## low-density amorphous InGaZnO4 (5.53 g/cm³), O atom (bonded to 3 In; 2.90 Å from the defect) at interstitial H (charge -1; as H on metal; nearest metals In at 1.9 Å, In at 2.3 Å, Ga at 3.2 Å, In at 3.2 Å and In at 3.3 Å)
HSE06 on r²SCAN geometries results
remark: such values missed their lab check; a learned potential made the glass; usually not the lowest form at this charge
oxygen-17 quadrupolar coupling C_Q: 5.63 MHz